First-principles data

compound & symmetry & case & method & remark & result & experiment \\
\hline
CdZnSeTe & P3m1, trigonal & - & MACE-MPA-0 (machine-learned potential) & - & lowest optical phonon at the zone centre (negative if imaginary) 41.12 cm⁻¹ & - \\
Zn4S3Te & P3m1 & - & GW (G0W0@PBE) & - & calculated smallest direct gap 1.154 eV & - \\
FeMoSi2 & P21 & - & GGA-PBE & - & density of states within about 0.2 eV of the Fermi level 0.756 states/eV per atom; spin polarisation near the Fermi level 0.61 %; largest spin moment on one atom 0.644 μB & - \\
Ag$_2$S & Pn$\bar{3}$m, cubic & - & HSE06+D4 & - & calculated band gap 2.79 eV & Ag2S (α, monoclinic): band gap = 1.0 eV (298 K, approximate) \\
Pb$_2$ZrTiO$_6$ & P4mm, tetragonal & - & PET-OMAD-S+D3(BJ) (machine-learned potential) & - & volume 13.1 Å³ per atom & - \\
Ta4Co6RhCu & Cm & -2.4% biaxial strain in the (100) plane & SevenNet-l3i5 (machine-learned potential) & - & energy relative to the unstrained cell 13.80 meV/atom; mean in-plane stress, positive in tension -7.083 GPa & - \\
Pb$_2$ZrHfO$_6$ & Pmm2, orthorhombic & +0.8% uniaxial strain along [001] & GGA-PBE & doubtful & hole mass (harmonic mean over directions) 0.609 m_e & - \\
LiNbS3 & R3c & - & r²SCAN+D3(BJ)-ATM & doubtful & static permittivity 54.7 & - \\
WSe3 & P6/mmm & - & PET-MAD-S 1.6 (machine-learned potential) & - & volume 31.2 Å³ per atom & - \\
CuAlAsBr & I2$_1$2$_1$2$_1$, orthorhombic & - & PBE+D3(BJ) & - & mean electron mass 0.17 electron masses & - \\
La$_3$ScGe$_3$ & P$\bar{6}$m2, hexagonal & at 1.5 GPa & LDA & - & volume 26.2 Å³ per atom & - \\
tetragonal CsAuCl$_3$ perovskite & - & +2.4% uniaxial strain along [001] & GGA-PBEsol & - & lattice constant a 7.306 Å; lattice constant c 11.09 Å; density 4.895 g/cm³; mean distance to the nearest neighbour 2.592 Å; shortest distance from Au to its first shell of neighbours 2.302 Å; longest distance from Au to its first shell of neighbours 2.330 Å & unstrained CsAuCl3 (K7_6, I4/mmm): a = 7.51, c = 10.89 Å \\